hybrid DFT (HSE06) run on SrMg5 (space group P4/mmm), K substituting for Sr, 1 in 9 (remark: doubtful) finished: DOS within ~0.4 eV of EF = 0.387 states/eV per atom
hybrid DFT (HSE06) run on Ni5CuGe2 (space group Pbam), Si substituting for Ge, 1 in 8 finished: DOS within ~0.4 eV of EF = 0.315 states/eV per atom